Calculated properties

With r²SCAN+rVV10, we obtain for C28H32Br2CuN8O2 (P-1) an elastic constant (C24) of 2.4 GPa, an elastic constant (C25) of 0.4 GPa, an elastic constant (C26) of -0.3 GPa, an elastic constant (C34) of 7.6 GPa, an elastic constant (C35) of 3.1 GPa and an elastic constant (C36) of -1.1 GPa.